Calculated properties

Crystal & Case & Functional & Remark & Proportion of the additional electron's orbital in the relaxed negative ion not described by the free atoms' occupied shells [%] & √⟨r²⟩ of the excess-electron orbital at the anion's equilibrium structure [Å] \\
\hline
gaseous SnMe3F & name: fluorotrimethyltin & ωB97M-V//ωB97X-D3(BJ) & the ion is at best metastable & 5 & 2.1 \\